crystal; symmetry; case; functional; remark; result; observed
Sc3MoN5; C2/m; -; DFT (r2SCAN); -; "crystallographic density D_x 4.51 g/cm3; decomposition energy (negative if stable) 89 meV/atom; E_coh per atom 6.15 eV atom⁻¹"; -
In₂O; P6₂22; -; DFT (r2SCAN); -; theoretical energy band gap 0.00 eV; -
MgCdZnO₃; Cc; -; DFT (r2SCAN); -; "crystallographic density D_x 5.29 g/cm3; decomposition energy (negative if stable) 59 meV/atom; E_coh per atom 4.03 eV atom⁻¹"; -
In₃MoO₆; Ia3̄; -; DFT (r2SCAN); -; net magnetic moment μ 0.00 μB per atom; -
perovskite KTaO₃; -; along: 1 0 0; DFT-PBEsol; -; "ideal strength in tension 32.4 GPa; tensile strain at maximum stress 20 %"; -
PtIrBr₇; P1̄; -; r2SCAN+rVV10; -; "crystallographic density D_x 6.51 g/cm3; decomposition energy (negative if stable) 3 meV/atom; E_coh per atom 3.02 eV atom⁻¹"; -
(101̄0) wurtzite CdO surface; -; -; DFT (r2SCAN); -; ionization potential 5.68 eV; -
Au₂UTe₆; P2₁/m; -; r2SCAN+rVV10; -; atomic volume 29.0 Å3/atom; -
BaCrMoTe₄; P1̄; -; DFT (r2SCAN); -; atomic volume 30.3 Å3/atom; -
Fe2GeO4; Fd-3m; start: HSE06; G₀W₀@HSE06; -; "HSE06+G0W0 band gap 2.54 eV; smallest direct QP gap between same-spin bands from one-shot GW on HSE06 2.57 eV; splitting between majority- and minority-spin conduction band edges in HSE06-based G0W0 0.00 eV; splitting between majority- and minority-spin valence band edges in HSE06-based G0W0 0.00 eV"; optical gap 2.3 eV (spinel, single crystal, approximate, optical absorption edge)
Fe₃VS₄; P6₃mc; -; r2SCAN+rVV10; -; "shear elastic modulus 53 GPa; Young's modulus 133 GPa"; -
(0001) LiSr₂HgSnBi surface; P3m1; -; DFT (r2SCAN); -; surface energy σ 0.70 J m-2; -
FrAu; Pm-3m; -; DFT (r2SCAN); -; "shear elastic modulus 8 GPa; Young's modulus 20 GPa"; -
VAl₄C₄; P2₁/m; -; DFT (r2SCAN); the magnetic order is undecided; net magnetic moment μ 0.11 μB per atom; -
ScNi2Pd4; Pmma; -; DFT (r2SCAN); -; theoretical energy band gap 0.00 eV; -
CuAuSe; P2₁; treated as non-magnetic; r2SCAN+rVV10; -; atomic volume 20.2 Å3/atom; -